Al8 B1 C5 in R-3m, no. 166 by GGA-PBEsol -> lattice constant a 3.366 Å, lattice constant c 50.54 Å, density 2.880 g/cm³, mean distance to the nearest neighbour 1.985 Å, shortest distance from C to its first shell of neighbours 1.923 Å, longest distance from C to its first shell of neighbours 2.195 Å
H1 La1 O2 in P21/m, no. 11 by r²SCAN -> lattice constant a 4.443 Å, lattice constant b 3.935 Å, lattice constant c 6.413 Å, density 5.335 g/cm³, mean distance to the nearest neighbour 1.684 Å, β of the conventional cell 107.3 °; vs experimental value: density 5360 kg/m³ (monoclinic)
Al2 Ga1 N4 Sc1 in Cm, no. 8, pressurized to 10 GPa by GGA-PBE -> lattice constant a 11.63 Å, lattice constant b 3.190 Å, lattice constant c 5.526 Å, density 4.134 g/cm³, mean distance to the nearest neighbour 1.902 Å, shortest distance from Al to its first shell of neighbours 1.858 Å
As3 B2 In1 in P-6m2, no. 187 by PBE+D3(BJ) -> lattice constant a 3.411 Å, lattice constant c 21.79 Å, density 5.464 g/cm³, mean distance to the nearest neighbour 2.172 Å, shortest distance from As to its first shell of neighbours 1.969 Å, longest distance from As to its first shell of neighbours 2.719 Å
C1 Hf1 in R3m, no. 160, under biaxial strain of -1.2% in the (11-20) plane by GGA-PBEsol -> lattice constant a 3.584 Å, lattice constant c 89.61 Å, density 10.33 g/cm³, mean distance to the nearest neighbour 2.142 Å, shortest distance from C to its first shell of neighbours 2.112 Å, longest distance from C to its first shell of neighbours 2.183 Å; vs experimental value: unstrained C1 Hf1 (cubic, Fm-3m): density 12.76 g/cm³ (theoretical (fully dense))
Ag1 F4 Li3 in R-3m, no. 166 by GGA-PBEsol -> lattice constant a 2.883 Å, lattice constant c 31.30 Å, density 4.527 g/cm³, mean distance to the nearest neighbour 2.064 Å
CuAuBrI in Pmm2, at 1.5 GPa by GGA-PBEsol -> lattice constant a 4.159 Å, lattice constant b 4.211 Å, lattice constant c 6.008 Å, density 7.374 g/cm³, mean distance to the nearest neighbour 2.519 Å, shortest distance from Cu to its first shell of neighbours 2.436 Å
Al4 As1 Sb3 in Cmmm, no. 65 by r²SCAN -> lattice constant a 6.958 Å, lattice constant b 13.92 Å, lattice constant c 3.454 Å, density 5.442 g/cm³, mean distance to the nearest neighbour 2.883 Å
Sm in P63/mmc, no. 194 by GGA-PBE -> lattice constant a 3.814 Å, lattice constant c 6.126 Å, density 6.471 g/cm³, mean distance to the nearest neighbour 3.772 Å; vs experimental value: a = 3.663, c = 5.845 Å (β, hcp, above 734 C), density 7.353 g/cm³ (β, hcp, 723 K, phase stabilized by impurities)
Au2 Br1 Cl1 in I41md, no. 109, under biaxial strain of -1.2% in the (001) plane by GGA-PBE -> lattice constant a 7.232 Å, lattice constant c 9.116 Å, density 7.095 g/cm³, mean distance to the nearest neighbour 2.356 Å, shortest distance from Br to its first shell of neighbours 2.437 Å, longest distance from Br to its first shell of neighbours 2.437 Å
Co1 Ni6 Pt7 in C2/m, no. 12, uniaxially strained by +1% along [001] by DFT-LDA -> lattice constant a 8.015 Å, lattice constant b 3.747 Å, lattice constant c 11.96 Å, density 16.73 g/cm³, mean distance to the nearest neighbour 2.572 Å, shortest distance from Ni to its first shell of neighbours 2.569 Å
Br4 Ge1 in P-43m, no. 215 by r2SCAN+D3(BJ) -> lattice constant a 5.631 Å, density 3.649 g/cm³, mean distance to the nearest neighbour 2.281 Å, shortest distance from Ge to its first shell of neighbours 2.281 Å, longest distance from Ge to its first shell of neighbours 2.281 Å